Formula  Space group  System  Functional  Result
GaGe2Bi  I-42d  -  hybrid DFT (HSE06)  density of states N(E) averaged over approximately EF ± 0.4 eV 0.066 states/eV per atom
TiAu2  I4/mmm  -  AM05  density of states N(E) averaged over approximately EF ± 0.4 eV 0.756 states/eV per atom; electron spin polarization in an energy window around EF 15.93 %; maximum site-projected spin moment 0.220 μ_B
Hf3Zr2N5  Cm  neutral N vacancy (site 3 of 5), 30-atom cell  hybrid DFT (HSE06)  density of states N(E) averaged over approximately EF ± 0.4 eV 0.264 states/eV per atom
Sn2Ge3  I4_1  -  hybrid DFT (HSE06)  density of states N(E) averaged over approximately EF ± 0.4 eV 0.027 states/eV per atom